compound; space group; system; method; remark; surface energy σ [J/m^2]
Ca1 Ge1 I4; Cmmm; (100) face; DFT-r2SCAN; -; 0.1
Ga2 Ge5 Ni4; R-3m; (01-18) face, no spin; DFT-PBEsol; -; 1.0
Ca1 Mg2 Pt1; Pnma; (111) face; DFT-r2SCAN; -; 0.9
C5 Li1; Cmmm; (001) face; DFT-r2SCAN; -; 0.4
C11b Zr₂Pd; -; (001) face; DFT-r2SCAN; -; 1.7
Ag1 Mg3 O12 P3 Pd1; C2/c; (11-2) face; r2SCAN+rVV10; perhaps lowered by a distortion; 1.0
InAl4N5; P21; (10-1) surface; DFT-r2SCAN; -; 2.4
Ga1 H2 Ru1 Th1; P6₃/mmc; (11-24) face; DFT-r2SCAN; -; 1.2
anduoite (ruthenium diarsenide); -; (001) face; DFT-r2SCAN; -; 1.6
ditungsten pentoxide (W₂O₅); C2/c; (20-1) face; DFT-r2SCAN; -; 1.2
Mg11 S16 Ti1 Zn4; P1; (-112) face; DFT-r2SCAN; -; 0.6
Sr3SnTe4; Cmmm; (021) surface; DFT-r2SCAN; -; 0.3
Ag6 Ba2 Cd8 Pt3; R-3m; (01-12) face; DFT-r2SCAN; -; 0.8
B2 Ca2 O10 Pb1 Y2; P2₁/c; (010) face; DFT-r2SCAN; -; 0.9
LaZr3N5; Cmcm; (130) surface; DFT-r2SCAN; -; 1.3
Bi1 N50 Ta29; Amm2; (031) face; DFT-r2SCAN; -; 1.5
Na3 O12 Sr1 Ta4; Im-3; (301) face; DFT-r2SCAN; -; 1.5
Al5 In2 N4; P3m1; (0001) face; DFT-r2SCAN; -; 0.2
Fe4 Ge2 Sc1 Ti1; P4/mmm; (110) face; DFT-r2SCAN; perhaps lowered by a distortion; 1.4
Ag47SbS24; Amm2; (102) surface; DFT-r2SCAN; -; 0.3
Ru2 Sn1 Ta2 Te1; I-42d; (110) face; DFT-r2SCAN; -; 2.0
Ba2 O5 Sc2; P4/mmm; (101) face; DFT-PBEsol; -; 0.8
B2 Ca1 Rh2; Fddd; (110) face; DFT-r2SCAN; -; 1.6
In1 S1 Y3; Pnma; (103) face; r2SCAN+rVV10; -; 1.2